Calculated properties

Q: What does optB88-vdW//r²SCAN+rVV10 give for the reaction [CH3S]* + MoCl5 → Cl* + [CH3S]MoCl4 at a full inhibitor layer of methanethiol (bound by MeSH → CH3S* + ½ H2; 7.8 per nm²) on bare Mo(110) (1.54 nm² cell) (remark: not checked against measurements; the separated products may be too high)?
A: The overall energy change of reaction from isolated reactants to isolated products is -0.39 eV.

Task: estimate the optB88-vdW//rev-vdW-DF2 result for the reaction Ru(CO)2* → Ru(CO)* + CO* on Ru(10-15) (remark: this method puts whole depositions too far uphill).
Answer: ΔE_rxn (species adsorbed separately) -0.16 eV

Task: estimate the optB88-vdW//rev-vdW-DF2 result for the reaction H2O* → OH* + H* on Rh(111) precovered with 11.9 O per nm² (1.01 nm² cell) (remark: not checked against measurements).
Answer: ΔE_rxn (species adsorbed separately) 1.41 eV

Q: What does HSE06-D3(BJ)//r²SCAN+rVV10 give for the reaction Cl* + AsH3 → AsH2* + HCl on Si(100)-(2×1), with one Cl on each dimer atom (1.18 nm² cell) (remark: not checked against measurements; the gaseous product is hardly bound there)?
A: The ΔE, separated reactants → adsorbed products is 0.32 eV.

Q: What does ωB97M-V//r²SCAN+rVV10 give for the reaction O-H* + Ru(cymene)(chd) → O-Ru(cymene)(chd·H)* (Ru(cymene)(chd) = (1,3-cyclohexadiene)(p-cymene)ruthenium) at a full inhibitor layer of acetic acid (bound by AcOH + OH* → C2H3O2* + H2O; 3.4 per nm²), less one molecule per cell, on amorphous SiO2 with 4.1 OH per nm² (1.45 nm² cell) (remark: not checked against measurements; one patch of a glass that a learned potential made; the slab has a lower form)?
A: The ΔE, separated reactants → adsorbed products is -0.39 eV.

Task: estimate the rev-vdW-DF2//r²SCAN+rVV10 result for the reaction EtSH → SEt* + H* (by S-H scission, with the H going to the surface's N; EtSH = ethanethiol) on bare (100) face of TiN (1.16 nm² cell) (remark: not checked against measurements).
Answer: ΔE, separated reactants → adsorbed products -0.70 eV

Q: What does RPBE//r²SCAN+rVV10 give for the reaction C2H5S* → C2H5* + S* at a full inhibitor layer of diethyl sulfide (bound by Et2S → C2H5S* + C2H5*; 2.7 per nm²) on bare W(110) (1.48 nm² cell) (remark: r2SCAN+rVV10 missed its lab check on layers' densities and losses; the products may lie far above their lowest places)?
A: The ΔE_rxn to the adsorbed products is -0.46 eV.

Q: What does r²SCAN+rVV10//rev-vdW-DF2 give for the reaction CH3CH2OH* → CH3CH2O* + H* on Ir(111) precovered with 11.6 F per nm² (1.03 nm² cell) (remark: not checked against measurements)?
A: The ΔE_rxn (species adsorbed separately) is 0.82 eV.